Computed values

When the Ti 2p XPS peak of Ti$_{3}$Si in P4$_{2}$/n (reference: titanium, in space group 194) is calculated with r2SCAN, the binding energy from the Fermi level is 453.46 eV, the binding energy shift is -0.34 eV, the initial state part of the shift is -0.25 eV and the screening part of the shift is -0.09 eV.

When C10H16CoO10 in P-1 is calculated with HSE06, the electronic permittivity is 2.62, the refractive index is 1.62, the birefringence is 0.256, the reflectance below the gap is 0.056 and the electronic polarisability is 26.1 Å³ per formula unit.

When Cs$_{2}$AgNbS$_{4}$ in Fddd is calculated with r2SCAN+rVV10, the mean phonon frequency (Cs) is 54 cm-1, the mean phonon frequency (Ag) is 84 cm-1, the mean phonon frequency (Nb) is 223 cm-1 and the mean phonon frequency (S) is 225 cm-1.

When holes in Ba3(BO3)As in P63/mmc is calculated with r2SCAN with spin–orbit coupling, the Seebeck coefficient at 900 K (doping 1e+18 per cm³) is 714 μV/K, the Seebeck coefficient at 900 K (doping 1e+19 per cm³) is 516 μV/K, the Seebeck coefficient at 900 K (doping 1e+20 per cm³) is 316 μV/K and the Seebeck coefficient at 900 K (doping 1e+21 per cm³) is 112 μV/K.

We ran HSE06 with spin–orbit coupling on hole transport in K(NH$_{3}$)$_{2}$NH$_{2}$ in C222$_{1}$ and found that its Seebeck coefficient at 600 K (doping 1e+18 per cm³) is 807 μV/K, its Seebeck coefficient at 600 K (doping 1e+19 per cm³) is 609 μV/K, its Seebeck coefficient at 600 K (doping 1e+20 per cm³) is 410 μV/K and its Seebeck coefficient at 600 K (doping 1e+21 per cm³) is 211 μV/K.

When SrSc$_{2}$O$_{4}$ (strontium scandate) in Fd-3m (at 600 K) is calculated with r2SCAN, the cubic forces at classical thermal displacements percent of harmonic is 21, the four phonon percent of heat carrying phonons scattering is 7 and the tunnelling percent of conductivity is 21.

We ran r2SCAN+rVV10 and r2SCAN on Ba$_{4}$O$_{3}$ in P-43m and found that its mean electronic permittivity is 17.45.

We ran HSE06 with spin–orbit coupling on Y$_{2}$CuInS$_{4}$ in Cmcm and found that its undoped conductivity over relaxation time (900 K) is 0.0014 ×10¹⁸ per Ω m s.

We ran r2SCAN on NaNbSe$_{2}$ in P6$_{3}$/mmc (at 300 K) and found that its frequency below which heat is carried (50%) is 90 cm-1 and its frequency below which heat is carried (90%) is 164 cm-1.

When ZnGeSe$_{2}$ in P3m1 is calculated with r2SCAN and r2SCAN+rVV10, the static dielectric constant is 23.6.

We ran HSE06 with spin–orbit coupling on n-type carriers in cubic yttrium oxide and found that its Seebeck coefficient at 300 K (doping 1e+18 per cm³) is -411 μV/K, its Seebeck coefficient at 300 K (doping 1e+19 per cm³) is -220 μV/K and its Seebeck coefficient at 300 K (doping 1e+20 per cm³) is -72 μV/K.

We ran r2SCAN on GeTe2F12 in Pnnm and found that its volume is 16.3 Å³/atom.

We ran r2SCAN and r2SCAN+rVV10 on K$_{3}$P (potassium phosphide) in P6$_{3}$/mmc and found that its electronic permittivity is 5.80, its ionic permittivity is 6.04, its refractive index is 2.41, its birefringence is 0.176, its reflectance below the gap is 0.171 and its electronic polarisability is 20.1 Å³ per formula unit.

When MgV$_{2}$O$_{6}$ (magnesium metavanadate) in C2/c (at 300 K) is calculated with r2SCAN, the frequency below which heat is carried (50%) is 77 cm-1 and the frequency below which heat is carried (90%) is 571 cm-1.

When τ-manganese aluminum in P4/mmm is calculated with r2SCAN, the highest phonon frequency is 361 cm-1, the mean phonon frequency is 241 cm-1, the Debye temperature of the mean phonon frequency is 462 K, the widest phonon gap is 0 cm-1, the zero point energy is 44.8 meV/atom and the isochoric specific heat at 298 K is 0.541 J/(g K).

We ran r2SCAN with spin–orbit coupling on holes in Cu2SiS3 in Imm2 (remark: The undoped crystal's own electrons and holes change the coefficient by 10 μV/K or more up to 10¹⁹ per cm³ at 600 K and up to 10²⁰ at 900 K, and the second set's often at heavier doping and lower temperature too. Those values, of which some even have their sign reversed, hang on the gap, and on giving electrons and holes the same relaxation time. r2SCAN usually makes a gap too narrow. HSE06 gives these bands a gap of 1.14 eV) and found that its highest power factor over relaxation time (300 K) is 12 ×10¹⁰ W/(m K² s), its highest power factor over relaxation time (600 K) is 21 ×10¹⁰ W/(m K² s) and its highest power factor over relaxation time (900 K) is 29 ×10¹⁰ W/(m K² s).